First-principles data

According to BEEF-vdW, Sc substituting for Ga in zinc-blende GaN (1 in 16) has a substitutional energy of -1.93 eV.
At the LDA level, P substituting for N (site 2 of 4) in Ga₅N₄As in R3m, #160 (1 in 16) shows a D(E) averaged from about 0.4 eV below to about 0.4 eV above EF of 0.092 states/eV per atom.
According to r2SCAN+SOC, a neutral Lu interstitial in monoclinic Lu2O3 in C2/m (30-atom cell, Lu-rich) (remark: doubtful: it includes the strain energy of another functional's geometry) has a formation enthalpy of 6.51 eV.
At the GGA-PBEsol level, a (110)-oriented surface of L21 MnRu₂Ga (4.2 Å film) (remark: not the ground state) shows a surface energy σ of 2.47 J m-2.
At the r2SCAN+rVV10 level, Ge substituting for Al (site 2 of 2) in AgCu₁₅Al₄ in P4/mmm, #123 (12.5% Ge) shows a D(E) averaged from about 0.4 eV below to about 0.4 eV above EF of 0.267 states/eV per atom.
At the HSE level, a neutral Ag-on-Rh antisite in RhAg₇ in Fm-3m, #225 (32-atom cell, Ag-rich) (remark: doubtful: it includes the strain energy of another functional's geometry) shows a formation enthalpy of -0.01 eV.
According to PBEsol0, a neutral As-site vacancy (site 1 of 2) in Ga₆SbAs₅ in P31m, #157 (36-atom cell) has a M_tot per cell of 1 Bohr magnetons and a maximum site-projected spin moment of 0.049 Bohr magnetons.
According to r²SCAN, Ga substituting for Al (next to 9 Al, 2 Mo and 3 Ru) in MoRuAl₄ in Cmmm, #65 (1 in 24) has a length of lattice vector a of 4.518 Å, a b-axis lattice constant of 8.489 Å, a lattice parameter c of 4.522 Å, an average distance from the impurity site to the 14 nearest atoms of 2.850 Å and a per-atom volume change ΔV/V0 of 0.015 %.